Calculated properties

At the r²SCAN level, Zr<sub>5</sub>CaBa<sub>4</sub>O<sub>15</sub> (P4/mmm) shows a modulus of elasticity in shear of 92 GPa and a Young's modulus of elasticity of 232 GPa.

According to r²SCAN+rVV10, GaAl4Sb5 (I-4) has a modulus of elasticity in shear of 33 GPa and a Young's modulus of elasticity of 82 GPa.

At the r²SCAN level, AgIn3P2Te2 (P-4m2) shows a modulus of elasticity in shear of 21 GPa and a Young's modulus of elasticity of 55 GPa.

At the r²SCAN+rVV10 level, Pt<sub>3</sub>Pr<sub>4</sub>Te (P6<sub>3</sub>/mmc) shows a modulus of elasticity in shear of 32 GPa and a Young's modulus of elasticity of 85 GPa.

At the r²SCAN level, In7AlAs8 (F-43m) shows a modulus of elasticity in shear of 30 GPa and a Young's modulus of elasticity of 78 GPa.

At the GGA-PBEsol level, Ga<sub>2</sub>CaLi<sub>3</sub> (C2/m) shows a modulus of elasticity in shear of 20 GPa and a Young's modulus of elasticity of 50 GPa.

At the r²SCAN+rVV10 level, ordered Hg<sub>0.5</sub>Zn<sub>0.5</sub>Se (P-4m2) shows a modulus of elasticity in shear of 19 GPa and a Young's modulus of elasticity of 51 GPa.

At the r²SCAN level, RhNbSb (Pnma) shows a modulus of elasticity in shear of 64 GPa and a Young's modulus of elasticity of 171 GPa.

According to r²SCAN, CrTiAs<sub>2</sub> (P-3m1) has a modulus of elasticity in shear of 71 GPa and a Young's modulus of elasticity of 173 GPa.

At the r²SCAN level, TbFe2Ge2 (I4/mmm) shows a modulus of elasticity in shear of 59 GPa and a Young's modulus of elasticity of 150 GPa.

At the r²SCAN level, L12 YPt3 (Pm-3m) shows a modulus of elasticity in shear of 76 GPa and a Young's modulus of elasticity of 200 GPa.

According to r²SCAN, ordered In<sub>0.5</sub>Ga<sub>1.5</sub>O<sub>3</sub> (Cm) has a modulus of elasticity in shear of 56 GPa and a Young's modulus of elasticity of 141 GPa.

At the r²SCAN level, Zr3In2Al (P4/mmm) shows a modulus of elasticity in shear of 58 GPa and a Young's modulus of elasticity of 146 GPa.

At the r²SCAN+rVV10 level, Cu2ZnSnTe3S (Cm) shows a modulus of elasticity in shear of 25 GPa and a Young's modulus of elasticity of 67 GPa.

According to r²SCAN+rVV10, chalcopyrite GaLiSe<sub>2</sub> has a modulus of elasticity in shear of 19 GPa and a Young's modulus of elasticity of 50 GPa.

At the r²SCAN level, Co<sub>3</sub>Ta<sub>2</sub>Ge (P6<sub>3</sub>/mmc) shows a modulus of elasticity in shear of 109 GPa and a Young's modulus of elasticity of 281 GPa.